Calculations on orthorhombic CuMnO3F (space group Imma) with r2SCAN yield a net magnetic moment of 0.00 μB/atom.

Calculations on C7H7CeN2O8 (space group P-1) with r²SCAN+rVV10 yield a net magnetic moment of 0.04 μB/atom.